Simulation summary

At the rev-vdW-DF2 level, Mo in place of one Al atom 2.1 Å below the Al/Ru-terminated RuAl(110) surface shows a height of Mo relative to the top atomic plane of the clean surface of -2.02 Å, an off-center displacement of Mo of 0.10 Å, a shortest Mo–Ru distance of 2.54 Å, a shortest Mo–Al distance of 2.97 Å, a net Bader charge of Mo of 0.80 e and a maximum relaxation distance of any host atom of 0.07 Å.